Y₂PtZn in Fm3̄m | DFT-PBEsol | volume per atom: 21.1 A^3/atom
LiBeGe in F4̄3m | DFT-PBEsol | D_calc: 3.61 g/cm³ | N(EF): 0.33 per eV per atom
LaIr₆CuGa₉ in I4mm | a learned potential, Reuss's bound at 300 K, on a structure that the potential relaxed and DFT didn't | MLFF Reuss bound on the bulk modulus at T = 300 K: 156.2 GPa
pyrochlore Y₂Pt₂O₇ | DFT (r2SCAN) | largest principal value of the r2SCAN BTE lattice thermal conductivity tensor at 300 K: 21.01 W/(m K) | r2SCAN BTE mean free path Λ50 at 50% thermal conductivity accumulation at 300 K: 195.5 nm | average LTC at 300 K excluding isotope scattering, from r2SCAN Boltzmann transport calculations: 21.05 W/(m K) | r2SCAN BTE 4ph share of heat-carrying phonon scattering at T = 300 K: 3 %
LaSbN₂ in C2/c | r2SCAN+rVV10 | formation energy per atom: -0.71 eV atom⁻¹
CdAtIO₆ in P2₁2₁2₁ | r2SCAN+D4 | ε(0): 15.6
Ba₃I₅Cl in Amm2 | DD-r2SCANH with spin-orbit coupling | calculated band-gap energy: 4.68 eV
Na₂NbVN₄ in Pc | DFT (r2SCAN) | D_calc: 3.53 g/cm³ | E_coh: 5.00 eV atom⁻¹